When Ba8In2Ga (P-1) is calculated with GGA-PBEsol, the incompressibility is 15 GPa.